At the HSE06 + spin-orbit coupling level, electrons in the conduction band of Sr(OH)2·H2O [Pmc21] shows a Seebeck coefficient at 300 K (doping 1e+18 per cm³) of -402 μV/K, a Seebeck coefficient at 300 K (doping 1e+19 per cm³) of -212 μV/K and a Seebeck coefficient at 300 K (doping 1e+20 per cm³) of -68 μV/K.